First-principles data

formula	space group	theory	reflectance (450 nm) [%]	reflectance (550 nm) [%]	reflectance (633 nm) [%]	reflectance (650 nm) [%]
Rh3Ir2Pd	P4/mmm	r²SCAN	76	80	80	80